Calculated properties

crystal  case  method  remark  bare-substrate work function [eV]
bare (0001) surface of θ-TaN ending in an Ta layer  ordered monolayer of the amine C4H11N (R-NH2 → RNH2*, R = butyl), grafting density 4.48 molecules/nm², 1 per simulation cell  BEEF-vdW on rev-vdW-DF2 geometries  not checked against measurements  5.26